Calculated properties

Y2Se3 (C2/m), neutral Y vacancy (site 3 of 3), 30-atom cell, Y-rich
functional: HSE
remark: doubtful: it includes the strain energy of another functional's geometry
formation energy: 8.03 eV

rhombohedral Sc₂GeSe₄ (#160), neutral Se monovacancy (V_Se) (site 4 of 4), 28-atom cell, chemical potentials of the pure elements
functional: HSE06+D3(BJ)
remark: doubtful: it includes the strain energy of another functional's geometry
formation energy: 4.36 eV

cubic TiTcPtAl intermetallic (#216), neutral antisite Ti on the Pt sublattice (Ti_Pt), 32-atom cell, chemical potentials of the pure elements
functional: MACE-MPA-0 (machine-learned potential)
formation energy: 1.72 eV

tetragonal Co₄PtNi₄ intermetallic (#139), neutral Ni monovacancy (V_Ni), 27-atom cell, chemical potentials of the pure elements
functional: PET-OMat-S (machine-learned potential)
formation energy: 1.64 eV

tetragonal Ti₄WIn₃ intermetallic (#123), neutral W monovacancy (V_W), 32-atom cell, chemical potentials of the pure elements
functional: HSE
remark: doubtful: it includes the strain energy of another functional's geometry
formation energy: 2.04 eV

L12 PtCu₃, neutral O in an interstitial position (Oᵢ), 32-atom supercell, Cu-rich conditions
functional: GGA-PBEsol
formation energy: 0.32 eV

monoclinic magnesium pyrovanadate (Mg₂V₂O₇) (#12), neutral O monovacancy (v_O) (4-fold site), 33-atom cell, chemical potentials of the pure elements
functional: LDA
remark: doubtful: it includes the strain energy of another functional's geometry
formation energy: 5.24 eV

LiHfPtAl (F-43m), neutral Pt vacancy, 32-atom cell, from the pure elements
functional: rSCAN
remark: doubtful: it includes the strain energy of another functional's geometry
formation energy: 5.70 eV

monoclinic Mg₃In₂SnO₈ (magnesium indium tin oxide) (#8), neutral Li in an interstitial position (Liᵢ), 28-atom cell, chemical potentials of the pure elements
functional: r2SCAN+D3(BJ)-ATM
formation energy: 0.02 eV

rhombohedral InGa₃Al₃N₇ (indium gallium aluminum nitride) (#160), neutral Al monovacancy (V_Al) (site 1 of 3), 42-atom cell, chemical potentials of the pure elements
functional: PET-OMat-S (machine-learned potential)
formation energy: 8.54 eV

rhombohedral AcZnPO (#166), neutral O self-interstitial (Oᵢ), 32-atom cell, chemical potentials of the pure elements
functional: GGA-PBEsol
formation energy: -2.19 eV

monoclinic TaMn₂S₆ (tantalum manganese sulfide) (#12), neutral Mn monovacancy (V_Mn), 27-atom cell, chemical potentials of the pure elements
functional: rVV10
formation energy: 3.22 eV

Ga8P7As (Cm), neutral Ga vacancy (site 3 of 8), 32-atom cell, from the pure elements
functional: HSE
remark: doubtful: it includes the strain energy of another functional's geometry
formation energy: 5.39 eV

monoclinic Sc₆PtSe₅ (scandium platinum selenide) (#12), neutral Se monovacancy (V_Se) (site 3 of 3), 36-atom cell, chemical potentials of the pure elements
functional: r²SCAN
formation energy: 4.63 eV

Ti6InBi (Amm2), neutral Ti-on-In antisite, 32-atom cell, from the pure elements
functional: HSE
remark: doubtful: it includes the strain energy of another functional's geometry
formation energy: 0.59 eV

trigonal PtCuAl intermetallic (#164), neutral Cu monovacancy (V_Cu) (site 2 of 2), 36-atom cell, chemical potentials of the pure elements
functional: r2SCAN+D3(BJ)-ATM
remark: doubtful
formation energy: 0.06 eV

trigonal TaSn₃S₇Se (#156), neutral S monovacancy (V_S) (site 5 of 7), 36-atom cell, chemical potentials of the pure elements
functional: rVV10
formation energy: 1.37 eV

monoclinic KC₂N₂I (#12), neutral K monovacancy (V_K), 24-atom cell, chemical potentials of the pure elements
functional: GGA-PBEsol
formation energy: 5.04 eV

hexagonal ScHfPd₄Ga₂ intermetallic (#187), neutral O in an interstitial position (Oᵢ), 32-atom cell, chemical potentials of the pure elements
functional: SevenNet-l3i5 (machine-learned potential)
formation energy: -2.02 eV

rhombohedral Sc₈Ge₃BiTe₄ (#166), neutral Te monovacancy (V_Te) (site 2 of 2), 32-atom cell, chemical potentials of the pure elements
functional: LDA
remark: doubtful: it includes the strain energy of another functional's geometry
formation energy: 4.03 eV

trigonal Mg₃La₃Ir₂Au intermetallic (#157), neutral Mg self-interstitial (Mgᵢ), 27-atom cell, chemical potentials of the pure elements
functional: PET-MAD-S 1.6 (machine-learned potential)
formation energy: 2.32 eV

Ti4TaGe3 (I4/mcm), neutral Ti vacancy, 32-atom cell, from the pure elements
functional: GGA-PBEsol
formation energy: 2.71 eV

trigonal Zn₈SSe₇ (#156), neutral Se monovacancy (V_Se) (site 1 of 7), 48-atom cell, chemical potentials of the pure elements
functional: GGA-PBEsol
formation energy: 3.55 eV

tetragonal Na₂MnSiSe₄ (#81), neutral antisite Mn on the Na sublattice (Mn_Na) (site 1 of 3), 32-atom cell, chemical potentials of the pure elements
functional: r²SCAN
formation energy: 2.27 eV